* ethylbenzene-covered Mo(111), 1.55 nm² cell, PhEt: ethylbenzene: optB88-vdW//rev-vdW-DF2 (remark: not checked against measurements; lies above a mixture of thinner and denser layers in rev-vdW-DF2) average adsorption energy per adsorbate at a coverage of 1.3 nm⁻² (negative if bound) -1.94 eV
* the reaction CH2NH2* → CH2* + NH2* on Ru(0001): r²SCAN+rVV10//rev-vdW-DF2 (remark: not checked against measurements) ΔE_rxn (species adsorbed separately) -0.49 eV
* underdense amorphous InGaZnO4 of density 4.75 g/cm³, In atom (bonded to 5 O; 3.94 Å from the defect) at interstitial H (charge -1; as H on metal; nearest metals Ga at 1.6 Å, Zn at 2.1 Å, Ga at 3.2 Å, Zn at 3.4 Å and In at 3.7 Å): DFT-r2SCAN (remark: not checked against measurements; a learned potential made the glass; usually not the lowest form at this charge; without the cell's charged background, about 0.2 eV higher per unit of positive charge; with the core hole its sign may differ) initial-state ΔBE(In 1s) vs. the In mean in the defect-free film -0.87 eV, defect-induced initial-state shift in the In 1s binding energy of the same atom -0.15 eV
* AlN, substitutional Fe on the Al site, in its lowest form at each charge: DFT-HSE06 (remark: not checked against measurements) (0/-) level relative to the valence band maximum 3.36 eV, ∂(ε(0/-1) − E_VBM)/∂P 15 meV/GPa, pressure coefficient of the (0/-1) transition level relative to the conduction band, as depth below the CBM 29 meV/GPa [expt.: AlN (P63mc): defect level above the valence band = 3 eV (for Fe, acceptor, (-/0), Al site, photoluminescence excitation spectroscopy)]
* beta-Si3N4 (space group P63/m), defect pair of substitutional Mg on the Si site and a N vacancy, on the N site with 3 Si neighbours at a mean 1.73 Å, net spin 0 μB at charge +1 and 1 μB at charge 0: r²SCAN + one-dimensional multiphonon theory with HSE06 coupling (remark: a lower electronic state was found; one charge is never the lowest (negative U); the carrier changes its orbital on the way; from an extrapolated curve; other routes probably dominate; depends on where the coupling is taken; such values missed their lab check badly, and real capture can be far faster) direct multiphonon electron capture cross-section at 300 K, charge state +1 5.3e-21 cm²
* amorphous SiO2 with 4.1 Si-CH3 per nm², recoil ejection of CH3 from the surface, kick along the outward normal to the group CH3 as a whole, which has 1 C-Si bond to the surface and whose C lies 0.82 Å below the highest atom, 1.45 nm² cell at 0 K, one trajectory after a recoil of 4.993 eV: r²SCAN molecular dynamics (remark: a learned potential made the glass) potential energy change ΔV at 6.85 fs along the trajectory 1.17 eV, potential energy change ΔV at 14.71 fs along the trajectory 2.52 eV, potential energy change ΔV at 26.71 fs along the trajectory 3.68 eV, potential energy change ΔV at 43.21 fs along the trajectory 4.10 eV
* gaseous VI: PBE0-D3(BJ) dipole moment of the molecule, μ 4.92 D, E_HOMO -5.66 eV, calculated HOMO-LUMO separation 3.11 eV, zero-point vibrational correction 1.5 kJ mol⁻¹, S° at T = 298 K 273 J/(mol K), harmonic wavenumber of the strongest infrared band 253 cm⁻¹
* Si, defect pair of Au on a lattice site and N on a lattice site, charge 0, spin 1, about C3v symmetry, nucleus: Si with 4 Si at 2.34 to 2.36 Å, 3.82 Å from the atom with the most spin, mean of 3 alike: DFT-HSE06 (remark: the ground state is unsure; the isotropic part lacks core polarization) isotropic hyperfine constant a(²⁹Si) 3.39 MHz, anisotropic ²⁹Si hyperfine constant b (A∥ = a + 2b) 0.37 MHz
* bare Pt(111) surface, reaction Mo(cht)(CO)3 → Mo(cht)(CO)2* + CO* (Mo(cht)(CO)3 = tricarbonyl(cycloheptatriene)molybdenum), 1.07 nm² cell, gas at 10 Pa: transition-state theory on rev-vdW-DF2//r²SCAN+rVV10 (remark: this method missed its lab check on sticking probabilities; a lower, reacted state exists; crowded by its periodic images; its electronic state is in doubt; the adsorbed molecule has a nearly broken bond) log k (base 10, k in s⁻¹) for the surface reaction from the adsorbed state at 250 °C 7.9
* rutile TiO2, Ti vacancy, charge 0, spin 1, about C1 symmetry, nucleus: O with 1 O at 1.21 Å and 2 Ti at 2.41 to 2.61 Å, 1.21 Å from the atom with the most spin: DFT-HSE06 (remark: the state is in doubt) smallest-magnitude principal value of the ¹⁷O hyperfine tensor 41.9 MHz, intermediate-magnitude principal value of the ¹⁷O hyperfine tensor -68.7 MHz, ¹⁷O principal hyperfine coupling constant (largest in magnitude) -81.6 MHz, core correction A1c to the ¹⁷O Fermi-contact hyperfine coupling 62.7 MHz
* amorphous oxide of In and Ga in the atomic ratio 3:1, Ga atom (neighbours O at 1.86, 1.91 and 1.97 Å; H at 1.54 Å; nearest metal In at 3.15 Å; 1.54 Å from the defect) at interstitial H (charge -1; as H on metal; nearest metals Ga at 1.5 Å, Ga at 3.0 Å, In at 3.0 Å, Ga at 3.1 Å and Ga at 3.2 Å): LAK ΔSCF on r²SCAN geometries (remark: not checked against measurements; a learned potential made the glass; usually not the lowest form at this charge; without the cell's charged background, about 0.2 eV higher per unit of positive charge) Ga 2p core-level binding energy shift relative to the Ga average in the defect-free film -0.19 eV
* the gas-phase dissociative electron attachment e⁻ + Si3Cl8 → SiCl3SiClSiCl3 + Cl⁻, parent molecule: octachlorotrisilane: r²SCAN-D4//ωB97X-D3(BJ) (remark: not checked against measurements) 0 K thermochemical limit for the reaction 0.80 eV